Calculated properties

PtHf2S4Se2 (space group No. 156), neutral platinum-on-hafnium antisite (Pt_Hf) (next to 6 S), simulation box of 36 atoms | rVV10 | computed gap between the highest occupied and lowest unoccupied levels: 0.186 eV
Zn3BeS4 (space group No. 215) | r2SCAN+D3(BJ) | computed widest gap in the density of states around EF: 3.474 eV | computed gap between the highest occupied and lowest unoccupied levels: 3.474 eV